First-principles data

[PBE0-D3(BJ)//ωB97X-D3(BJ)] gas-phase dissociative ionization e⁻ + TeCl(NEt2) → Te(NEt2) + Cl⁺ + 2 e⁻ (remark: not checked against measurements): minimum energy thermochemically required for the reaction at 0 K = 15.72 eV
[r2SCAN] Ni₂Al₃ [P-3m1, #164], Nᵢ, lowest-energy N interstitial, CN = 4 Al, off-lattice displacement of host Ni, N referenced to gas-phase N₂ (remark: not checked against measurements; the lowest interstitial has a host atom off its site, which may take a high barrier to reach; in the undisturbed crystal it would dissolve less, bind to vacancies more strongly and perhaps move faster): dissolution energy neglecting zero-point vibrations = 0.66 eV, solution energy E_sol including zero-point energy = 0.67 eV